First-principles data

NiY2F8 (#12)
functional: r2SCAN+U and HSE06
clamped-ion dielectric permittivity ε(∞): 2.32
ionic dielectric constant: 5.54
RI: 1.52
optical anisotropy Δn: 0.047
normal-incidence reflectivity from ε∞: 0.043
high-frequency polarizability α∞: 10.4 Å³ per formula unit